First-principles data

4H-silicon carbide, W-on-Si substitution, in its lowest form at each charge | DD-r2SCAN (remark: not checked against measurements) | (1+/0) CTL above the VBM: 1.75 eV | d(ET − EV)/dp, +1/0 level: 9 meV/GPa | pressure coefficient of the depth of the (+1/0) charge transition level below the conduction band edge: -6 meV/GPa [observed: SiC (4H, P63mc): defect level below the conduction band = 1.45 eV (for W, deep donor (+/0), approximate optical photoionization threshold, photo-induced absorption threshold)]
α-alumina, P-on-Al substitution, net spin 0 μB at charge 0 and 1 μB at charge -1 | HISS (remark: this method missed its lab check) | (0/1-) CTL above the VBM: 6.78 eV | (0/1-) CTL below the CBM: 2.66 eV
beta-silicon nitride, Rh-on-Si substitution, in its lowest form at each charge | HSE (remark: not checked against measurements) | (1+/0) CTL above the VBM: 1.11 eV | d(ET − EV)/dp, +1/0 level: 3 meV/GPa | pressure coefficient of the depth of the (+1/0) charge transition level below the conduction band edge: 11 meV/GPa
silicon, N–vacancy pair, in its lowest form at each charge | HSE (remark: the spin is unsure) | (0/1-) CTL above the VBM: 0.78 eV | d(ET − EV)/dp, 0/-1 level: -45 meV/GPa | pressure coefficient of the depth of the (0/-1) charge transition level below the conduction band edge: 27 meV/GPa
hexagonal La2O3 (P-3m1), F on O's site, on the 1a site with 6 La + 6 O neighbours at a mean 2.94 Å | DD-RSH-CAM (remark: r2SCAN misplaces the host's 4f levels; a less sure level; may be too shallow; the host's gap may be too wide; this method missed its lab check) | (1+/0) CTL above the VBM: 5.60 eV | (1+/0) CTL below the CBM: 0.69 eV
rutile tin dioxide, Fe interstitial | r2SCAN with HSE06 band edges (remark: a lower state may be missing; less sure for a partly filled d or f shell; an unsure finite-size correction; the host's gap may be too narrow) | (4+/3+) CTL above the VBM: 0.40 eV | (4+/3+) CTL below the CBM: 2.45 eV | (3+/2+) CTL above the VBM: 1.62 eV | (3+/2+) CTL below the CBM: 1.23 eV
zincblende boron phosphide (#216), Co-on-B substitution | G₀W₀@r2SCAN + r2SCAN relaxation energies (remark: less sure for a partly filled d or f shell; not converged with the cell's size; not checked against measurements) | (1+/0) CTL above the VBM: 0.85 eV | (0/1-) CTL above the VBM: 1.42 eV
wurtzite GaN (P63mc), interstitial Mo, in its lowest form at each charge | DD-r2SCAN (remark: not checked against measurements) | (3+/2+) CTL above the VBM: 1.81 eV | d(ET − EV)/dp, +3/+2 level: -7 meV/GPa | pressure coefficient of the depth of the (+3/+2) charge transition level below the conduction band edge: 44 meV/GPa
tetragonal hafnium oxide, Ti interstitial | DD-RSH-CAM (remark: a lower state may be missing; less sure for a partly filled d or f shell; this method missed its lab check) | (4+/3+) CTL above the VBM: 3.93 eV | (4+/3+) CTL below the CBM: 3.39 eV | (3+/2+) CTL above the VBM: 4.40 eV | (3+/2+) CTL below the CBM: 2.92 eV | (2+/1+) CTL above the VBM: 5.29 eV | (2+/1+) CTL below the CBM: 2.02 eV
monoclinic IGZO (#10), complex of a native O interstitial and a Mg-on-Zn substitution, with its cations ordered, in its lowest form at each charge | DD-r2SCAN (remark: the pair may not be bound; not checked against measurements) | (1+/0) CTL above the VBM: 1.32 eV | d(ET − EV)/dp, +1/0 level: -14 meV/GPa | pressure coefficient of the depth of the (+1/0) charge transition level below the conduction band edge: 37 meV/GPa
beta-gallium oxide, C interstitial, net spin 0 μB at charge +4 and 1 μB at charge +3 | HSE (remark: one charge is never the lowest (negative U)) | (4+/3+) CTL above the VBM: 2.72 eV | (4+/3+) CTL below the CBM: 1.49 eV
α-quartz SiO2 (P3221), Os on Si's site, in its lowest form at each charge | DD-r2SCAN (remark: the spin is unsure; not checked against measurements) | (1+/0) CTL above the VBM: 4.60 eV | d(ET − EV)/dp, +1/0 level: 25 meV/GPa | pressure coefficient of the depth of the (+1/0) charge transition level below the conduction band edge: 104 meV/GPa